When H_i near the SiO2/4H-SiC interface, polar (0001) and (000-1) faces (0.3 Å into the amorphous SiO2 from interface 2, the C face, (000-1), of 4H-SiC against SiO2, bonded to 1 C + 1 Si at charge +1, bonded to 1 Si at charge -1) is calculated with HISS (remark: one site in one model; shallow levels aren't counted; its depth differs with its charge), the stable charge state at the VBM of 4H-SiC is 1 e and the stable charge state for EF at the 4H-SiC conduction band minimum is -1 e.